amorphous In-Ga mixed oxide with a molar In-to-Ga ratio of 1:5, O atom (neighbours Ga at 1.87 Å (which has 4 O), Ga at 1.97 Å (4 O), In at 2.27 Å (5 O), In at 2.47 Å (6 O); 1.48 Å from the defect) at an O vacancy (charge +2; the missing O was bonded to 3 Ga; nearest metals Ga at 1.6 Å, Ga at 2.0 Å, Ga at 2.1 Å, In at 2.9 Å and Ga at 3.6 Å), 1 eV broadening, energy scale calibrated to ZnO's measured peak by LAK with a full core hole on r²SCAN geometries (remark: such values missed their lab check; a learned potential made the glass) → oxygen K-edge photoabsorption onset (defined by σ reaching 0.25 Mb) 532.47 eV, O K-edge XAS centroid (528–548 eV) 538.39 eV, O K-edge NEXAFS peak position (1st of 3) 534.0 eV, E$_{peak}$ (O K-edge XAS, 2nd of 3 peaks) 537.0 eV, E$_{peak}$ (O K-edge absorption, peak 3 of 3) 541.8 eV
amorphous In-Ga mixed oxide with a molar In-to-Ga ratio of 1:2, O atom (neighbours Ga at 1.82 Å (which has 4 O), In at 2.06 Å (5 O), In at 2.12 Å (6 O)), defect-free, quenched sample 6, 1 eV broadening, energy scale calibrated to ZnO's measured peak by LAK with a full core hole on r²SCAN geometries (remark: such values missed their lab check; a learned potential made the glass) → oxygen K-edge photoabsorption onset (defined by σ reaching 0.25 Mb) 532.19 eV, O K-edge XAS centroid (528–548 eV) 538.43 eV, X-ray energy at which the O K-edge absorption has its only peak 535.1 eV
amorphous oxide with a metal composition of In:Ga:Zn = 5:1:6, O atom (neighbours In at 2.03 Å (which has 5 O), In at 2.05 Å (5 O), In at 2.24 Å (6 O)), defect-free, quenched sample 6, 1 eV broadening, energy scale calibrated to ZnO's measured peak by r²SCAN with half a core hole (remark: such values missed their lab check; a learned potential made the glass) → oxygen K-edge photoabsorption onset (defined by σ reaching 0.25 Mb) 531.00 eV, O K-edge XAS centroid (528–548 eV) 538.09 eV, O K-edge NEXAFS peak position (1st of 4) 532.9 eV, E$_{peak}$ (O K-edge XAS, 2nd of 4 peaks) 536.2 eV, E$_{peak}$ (O K-edge absorption, peak 3 of 4) 538.2 eV, energy position of peak 4 of 4 in the O K-edge X-ray absorption near-edge structure 542.8 eV
reduced-density amorphous InGaZnO$_4$ (ρ = 4.75 g cm⁻³), O atom (neighbours Ga at 1.82 Å (which has 4 O), Ga at 1.85 Å (4 O), In at 2.15 Å (5 O); 3.75 Å from the defect) at an O vacancy (charge +2; the missing O was bonded to 1 In, 1 Ga and 2 Zn; nearest metals Zn at 1.9 Å, Ga at 2.2 Å, In at 2.6 Å, Zn at 2.7 Å and Zn at 3.0 Å), 1 eV broadening, energy scale calibrated to ZnO's measured peak by LAK with a full core hole on r²SCAN geometries (remark: such values missed their lab check; a learned potential made the glass; includes a lasting rearrangement of the glass) → oxygen K-edge photoabsorption onset (defined by σ reaching 0.25 Mb) 532.16 eV, O K-edge XAS centroid (528–548 eV) 538.98 eV, O K-edge NEXAFS peak position (1st of 5) 535.1 eV, E$_{peak}$ (O K-edge XAS, 2nd of 5 peaks) 536.8 eV, E$_{peak}$ (O K-edge absorption, peak 3 of 5) 542.9 eV, energy position of peak 4 of 5 in the O K-edge X-ray absorption near-edge structure 545.2 eV
amorphous Ga-Zn mixed oxide with a molar Ga-to-Zn ratio of 1:5, O atom (neighbours Zn at 1.93 Å (which has 4 O), Zn at 1.95 Å (3 O), Ga at 1.96 Å (4 O), Zn at 1.97 Å (4 O); 2.86 Å from the defect) at an O vacancy (charge +2; the missing O was bonded to 4 Zn; nearest metals Zn at 2.4 Å, Zn at 2.5 Å, Zn at 2.5 Å, Zn at 2.7 Å and Zn at 3.6 Å), 1 eV broadening, energy scale calibrated to ZnO's measured peak by r²SCAN with half a core hole (remark: such values missed their lab check; a learned potential made the glass) → oxygen K-edge photoabsorption onset (defined by σ reaching 0.25 Mb) 532.21 eV, O K-edge XAS centroid (528–548 eV) 539.34 eV, O K-edge NEXAFS peak position (1st of 4) 536.3 eV, E$_{peak}$ (O K-edge XAS, 2nd of 4 peaks) 538.2 eV, E$_{peak}$ (O K-edge absorption, peak 3 of 4) 541.7 eV, energy position of peak 4 of 4 in the O K-edge X-ray absorption near-edge structure 546.4 eV